compound  system  theory  remark  enthalpy change of the reaction at 298 K [eV]
the reaction Cu(P(CH3)3)Cp(g) + 1/2 H2(g) → Cu(s) + CpH(g) + P(CH3)3(g)  -  ωB97M-V with measured sublimation enthalpies  this method missed its lab check  -0.25
reaction MoCl5(g) + 13 SiHCl3(g) → MoSi2(s) + 11 SiCl4(g) + 13/2 H2(g)  -  ωB97M(2) with measured sublimation enthalpies and rev-vdW-DF2's formation energy of the solid  the same calculation in ωB97M-V missed its lab check  -5.90
reaction Ni(Me-amd)2(g) → Ni(s) + 2 C2H4(g) + 4 HCN(g) + 3 H2(g)  Me-amd: N,N'-dimethylacetamidinate  ωB97M(2) with measured sublimation enthalpies  the same calculation in ωB97M-V missed its lab check  5.93
reaction Pt(acac)2(g) + 2 BH3(g) → Pt(s) + 2 BH2OC(CH3)(CHC(CH3)(O))(g) + H2(g)  acac: acetylacetonate  ωB97M(2) with measured sublimation enthalpies  the same calculation in ωB97M-V missed its lab check  -5.03
reaction Ti(N(CH3)2)3Cp(g) + SiCl4(g) + 8 H2(g) → TiSi(s) + 3 HCN(g) + 8 CH4(g) + 4 HCl(g)  -  ωB97M(2) with measured sublimation enthalpies and rev-vdW-DF2's formation energy of the solid  the same calculation in ωB97M-V missed its lab check  0.56
reaction Co(iPr-dad)2(g) + 10 H2(g) → Co(s) + 4 HCN(g) + 12 CH4(g)  iPr-dad: 1,4-diisopropyl-1,4-diazabutadiene  ωB97M(2) with measured sublimation enthalpies  the same calculation in ωB97M-V missed its lab check  -3.95
reaction W(C₆H₆)₂(g) + 3 NH₃(g) → W(s) + 9/2 C₂H₄(g) + 3 HCN(g)  -  CCSD(T) with measured sublimation enthalpies  -  3.88
overall reaction 5 Mo(C₆H₆)₂(g) + 6 SiH₃Cl(g) → Mo₅Si₃(s) + 10 C₆H₆(g) + 3 SiCl₂(g) + 9 H₂(g)  -  ωB97M(2) with measured sublimation enthalpies and rev-vdW-DF2's formation energy of the solid  the same calculation in ωB97M-V missed its lab check  -5.65
reaction Rh(EtCp)(chd)(g) + 2 chd(g) → Rh(s) + 3 C6H6(g) + 7/2 C2H2(g) + 4 H2(g)  chd: 1,3-cyclohexadiene  CCSD(T) with measured sublimation enthalpies  -  6.95
reaction Ru(chd)(CO)3(g) + 3 H2O(g) → Ru(s) + C6H6(g) + 3 CO2(g) + 4 H2(g)  chd: 1,3-cyclohexadiene  CCSD(T) with measured sublimation enthalpies  -  0.50
reaction Ni(Me-amd)2(g) + 2 SiH2I2(g) → NiSi(s) + 2 CH3NC(CH3)NCH2(g) + SiI4(g) + 3 H2(g)  Me-amd: N,N'-dimethylacetamidinate  ωB97M-V with measured sublimation enthalpies and rev-vdW-DF2's formation energy of the solid  this method missed its lab check  0.25
the reaction 3 Al(CH3CH(CH2)CH3)3(g) + 1/2 [Cu(Me-amd)]2(g) → CuAl2(s) + Al(CH3CH(CH2)CH3)2(Me-amd)(g) + 7 CH3C(CH2)CH3(g) + 7/2 H2(g)  Me-amd: N,N'-dimethylacetamidinate  ωB97M(2) with measured sublimation enthalpies and rev-vdW-DF2's formation energy of the solid  the same calculation in ωB97M-V missed its lab check  2.59
reaction Ir(C2H4)2(acac)(g) + 21/4 O2(g) → Ir(s) + 2 C2H4(g) + 4 CO2(g) + CO(g) + 7/2 H2O(g)  acac: acetylacetonate  ωB97M-V with measured sublimation enthalpies  this method missed its lab check  -22.10
reaction Cu(hfac)2(g) + [AlCl3]2(g) + 21/2 H2(g) → CuAl(s) + Al(hfac)Cl2(g) + CH3CCH(g) + C2H4(g) + 4 HCl(g) + 2 H2O(g) + 6 HF(g)  hfac: hexafluoroacetylacetonate  ωB97M(2) with measured sublimation enthalpies and rev-vdW-DF2's formation energy of the solid  the same calculation in ωB97M-V missed its lab check  -0.65
the reaction Sc(N(CH3)2)3(g) + SiH3N(CH3)2(g) → ScSi(s) + 4 CH3NCH2(g) + 7/2 H2(g)  -  ωB97M(2) with measured sublimation enthalpies and rev-vdW-DF2's formation energy of the solid  the same calculation in ωB97M-V missed its lab check  3.52
reaction 10 Ti(CH3)Cl3(g) + Si2Cl6(g) + 5 H2(g) → TiSi2(s) + 9 TiCl4(g) + 10 CH4(g)  -  ωB97M-V with measured sublimation enthalpies and rev-vdW-DF2's formation energy of the solid  this method missed its lab check  -9.28
reaction MoO2I2(g) → Mo(s) + I2(g) + O2(g)  -  CCSD(T) with measured sublimation enthalpies  -  4.72
the reaction Ni(CH2CHCH2)2(g) + 3 Al(CH3)3(g) → NiAl(s) + 2 Al(CH2CHCH2)(CH3)2(g) + 5 CH3(g)  -  ωB97M-V with measured sublimation enthalpies and rev-vdW-DF2's formation energy of the solid  this method missed its lab check  6.03